Simulation summary

HSE06 with spin–orbit coupling run on interface of InSb with CdTe on a (110) InSb substrate (remark: this method failed a lab check: barrier for electrons) finished: conduction band step from the first layer to the second layer = 0.482 eV
HSE06 with spin–orbit coupling run on In0.0625Ga0.9375As/In0.25Al0.1875Ga0.5625As on GaAs(001) finished: conduction band step from the first layer to the second layer = 0.0477 eV, valence band step from the second layer to the first layer = 0.0252 eV, calculated bandgap of the first layer = 1.19 eV, calculated bandgap of the second layer = 1.26 eV
HSE06 with spin–orbit coupling run on interface of In0.5Al0.125Ga0.375Sb with InAs0.5625Sb0.4375 on a (001) In0.25Al0.75Sb substrate (remark: a layer has next to no gap) finished: conduction band step from the first layer to the second layer = -0.635 eV, valence band step from the second layer to the first layer = 0.237 eV, calculated bandgap of the first layer = 0.428 eV, calculated bandgap of the second layer = 0.0302 eV
a dielectric-dependent hybrid with spin–orbit coupling run on K0.5Ag0.5SbO3/CaSnO3 on SrTiO3(001) (remark: this method failed a lab check: barrier for electrons) finished: conduction band step from the first layer to the second layer = 2.82 eV
HSE06 with spin–orbit coupling run on interface of In0.5Ga0.5As0.75P0.25 with In0.875Ga0.125P on a (110) InP substrate finished: conduction band step from the first layer to the second layer = 0.183 eV, valence band step from the second layer to the first layer = 0.351 eV, calculated bandgap of the first layer = 0.780 eV, calculated bandgap of the second layer = 1.31 eV
HSE06 with spin–orbit coupling run on GaAs/In0.125Al0.1875Ga0.6875As0.75Sb0.25 on GaAs(001) finished: conduction band step from the first layer to the second layer = 0.105 eV, valence band step from the second layer to the first layer = -0.346 eV, calculated bandgap of the first layer = 1.30 eV, calculated bandgap of the second layer = 1.06 eV
HSE06 with spin–orbit coupling run on interface of In0.6875Ga0.3125As with InAs0.25P0.75 on a (001) In0.5Al0.5As substrate finished: conduction band step from the first layer to the second layer = 0.295 eV, valence band step from the second layer to the first layer = 0.323 eV, calculated bandgap of the first layer = 0.479 eV, calculated bandgap of the second layer = 1.10 eV
HSE06 with spin–orbit coupling run on interface of MgS0.3125Se0.6875 with CdS on a (001) InP substrate finished: conduction band step from the first layer to the second layer = -1.28 eV, valence band step from the second layer to the first layer = -0.284 eV, calculated bandgap of the first layer = 3.65 eV, calculated bandgap of the second layer = 2.09 eV